Within r²SCAN+rVV10, KSbS₂ (#15) is found to have an orientation-averaged dn/dp of 71.11 10⁻³ per GPa, a maximum acousto-optical figure of merit n⁶p²/(ρv³) for longitudinal sound waves of 249.7 10⁻¹⁵ s³/kg and a max. Brillouin FOM (n⁷p²/ρv) of 3456.5 10⁻⁹ m² s/kg.
Within r²SCAN+rVV10, ZnHBr (#19) is found to have an orientation-averaged dn/dp of 44.03 10⁻³ per GPa, a highest photoelastic stress coefficient of 18.3 per TPa, a maximum acousto-optical figure of merit n⁶p²/(ρv³) for longitudinal sound waves of 51.24 10⁻¹⁵ s³/kg and a max. Brillouin FOM (n⁷p²/ρv) of 638.8 10⁻⁹ m² s/kg.
Within r²SCAN, KScSn₂O₆ (#12) is found to have an orientation-averaged dn/dp of 5.21 10⁻³ per GPa, a maximum acousto-optical figure of merit n⁶p²/(ρv³) for longitudinal sound waves of 3.82 10⁻¹⁵ s³/kg and a max. Brillouin FOM (n⁷p²/ρv) of 100.7 10⁻⁹ m² s/kg.